According to r2SCAN, an In atom (bonded to 6 O at 2.05 to 2.42 Å) in a-InGaZnO$_{4}$ (cooling rate 3 K/ps) (pristine, quenched model 3) (remark: such values missed their lab check, which had only other elements; a learned potential made the glass) has a quadrupole coupling C_Q of ¹¹⁵In of 276 MHz and a field-gradient asymmetry η of 0.85.